Simulation summary

Formula & Space group & Case & Functional & Remark & Result & experiment \\
\hline
Co$_2$Li & Fd$\bar{3}$m, no. 227 & - & r2SCAN meta-GGA & - & calculated E$_g$ 0.0 eV & - \\
Al$_2$Ga$_3$InMg$_4$Li$_2$Te$_{10}$ & P2, no. 3 & - & r²SCAN+rVV10 & - & net spin moment 0.0 μB per atom & - \\
Zr$_2$Sc$_3$N$_4$ & R$\bar{3}$m, no. 166 & - & r2SCAN meta-GGA & - & average volume per atom 13 Å3/atom & - \\
Y$_3$LaBaSi$_3$O$_{13}$ & P6$_3$, no. 173 & temperature: 300 & HSE06 hybrid DFT & - & BTE-predicted c-direction phonon thermal conductivity κ$_{ph}$ at room temperature in HSE06 1.47 W/m-K & - \\
Hf$_3$ScS$_6$ & C2/m, no. 12 & (131) surface plane & r²SCAN+rVV10 & - & E$_{vac}$ − E$_F$ 3.8 eV & - \\
Hf$_7$Ba$_2$O$_{16}$ & R$\bar{3}$, no. 148 & - & r2SCAN meta-GGA & - & r2SCAN Boltzmann-transport lattice thermal conductivity κ$_l$ along the best-conducting direction at room temperature 6.12 W/m-K & - \\
CdAgBS$_3$ & Cc, no. 9 & - & DD-RSH-CAM with spin-orbit coupling & - & calculated E$_g$ 2.9 eV & - \\
LaTl$_2$RbSeS$_2$ & P2$_1$/m, no. 11 & - & r²SCAN+rVV10 & - & density 5.56 g/cm3; E$_{hull}$ (compound itself excluded from the hull) 34 meV per atom; energy of cohesion 4.04 eV atom⁻¹ & - \\
CuAgSiTe$_3$ & Cc, no. 9 & - & HSE06 hybrid DFT & - & calculated E$_g$ 1.2 eV & - \\
BiSn & R3m, no. 160 & - & HSE06 hybrid DFT & - & density 7.21 g/cm3; E$_{hull}$ (compound itself excluded from the hull) 50 meV per atom & - \\
alpha-quartz SiO$_2$ & P3$_1$21, no. 152 & - & HSE06 hybrid DFT & - & calculated E$_g$ 7.8 eV & band gap = 8.9 eV (hexagonal, direct) \\
K2ZnV2O7 & P-421m & - & r²SCAN+U & - & density 2.99 g/cm3; E$_{hull}$ (compound itself excluded from the hull) -18 meV per atom & - \\
CdCa$_2$Sb$_2$ & Cmc2$_1$, no. 36 & - & HSE06 hybrid DFT & - & calculated E$_g$ 0.8 eV & - \\
Sn$_3$ZrO$_8$ & P2, no. 3 & - & r2SCAN meta-GGA & - & average volume per atom 12 Å3/atom & - \\
ZnCdSi$_2$P$_4$ & I$\bar{4}$, no. 82 & - & r²SCANh & - & average volume per atom 20 Å3/atom & - \\
B3 AlP & - & - & HSE06+D3 & - & net spin moment 0.0 μB per atom & - \\
Ta$_7$NdO$_{19}$ & P1, no. 1 & temperature: 300 & Boltzmann equation in r²SCAN & - & average lattice thermal conductivity at room temperature from the Boltzmann transport equation with r2SCAN 3.34 W/m-K; smallest principal value of the lattice thermal conductivity tensor at room temperature calculated with the r²SCAN functional 1.65 W/m-K; κ$_{ph}$ anisotropy (most conductive over least conductive direction) at room temperature in r2SCAN 3.7; average frequency-normalised phonon broadening at room temperature at the r2SCAN level 4.4 %; wave-like tunneling fraction of the lattice thermal conductivity at room temperature from the Boltzmann transport equation with r2SCAN 24.22 % & - \\
Ba$_2$K$_3$P & R$\bar{3}$m, no. 166 & - & r2SCAN meta-GGA & - & ΔH$_f$ -0.5 eV atom⁻¹ & - \\
LuTe & P$\bar{6}$m2, no. 187 & - & r²SCAN+rVV10 & the magnetic order is undecided & max. atomic moment 0.28 μ_B; μ$_{0M}$ 0.17 T; magnitude of the spin polarisation of the Fermi-level density of states 31 %; magnetic energy difference ΔE = E$_{other}$ − E$_{FM}$ (lowest-energy other order) 0.0 meV per magnetic atom & - \\
MoMgO$_4$ & P$\bar{1}$, no. 2 & - & r2SCAN meta-GGA & - & density 3.12 g/cm3; energy of cohesion 5.59 eV atom⁻¹ & - \\
GaPtLi & P$\bar{3}$m1, no. 164 & (0001) surface plane & DFT (PBEsol) & - & surface formation energy 1.0 J/m² & - \\
Si$_3$C$_{13}$ & P2, no. 3 & - & r²SCAN+rVV10 & - & bulk elastic modulus 221 GPa & - \\
GeTe$_2$S$_8$O$_{18}$F$_6$ & P$\bar{1}$, no. 2 & - & the Bethe-Salpeter equation (on r²SCAN's bands) & - & Bethe-Salpeter binding energy E$_b$ of the first singlet exciton 1.455 eV; energy separation from S$_1$ to the first bright excitonic state 0.000 meV; energy spacing from the lowest singlet exciton (S$_1$) to the first nondark one 0.000 meV; total oscillator strength f$_{tot}$ of the first bright exciton 0.31 per nm³; oscillator strength of the first bright exciton along its strongest polarization direction 0.9 per nm³; singlet–triplet exchange splitting of the lowest exciton 1681.9 meV & - \\
K8Bi3Ta5O24 & Pm-3m & - & HSE06 hybrid DFT & - & density 7.02 g/cm3; E$_{hull}$ (compound itself excluded from the hull) 35 meV per atom & - \\